DFT results

[RPBE on r2SCAN geometries] RuSi (#221), Ag_Si center (remark: not checked against measurements; may not be converged with the cell's size): solution energy of Ag relative to bulk Ag and bulk Si = 2.27 eV
[r²SCAN] MoN (#62), Nb_Mo center (remark: not checked against measurements; the perfect host can distort, which makes this less sure): solution energy of Nb relative to bulk Nb and bulk Mo = -1.25 eV
[optB86b-vdW on r2SCAN geometries] B2Ta (#191), In_Ta center (remark: not checked against measurements): solution energy of In relative to bulk In and bulk Ta = 5.41 eV
[r2SCAN+rVV10] amorphous GeS2, one H2O molecule, at one cell's lowest site, centred 2.37 Å from the nearest atom of the undisturbed glass, closest contact O to Ge 2.00 Å (remark: not checked against measurements; a learned potential made the glass; bonds of the glass change): binding energy of the dissolved species in the host (free gas as zero, negative if bound) = -0.63 eV, E_sol(with ZPE) − E_sol(without ZPE) = 0.09 eV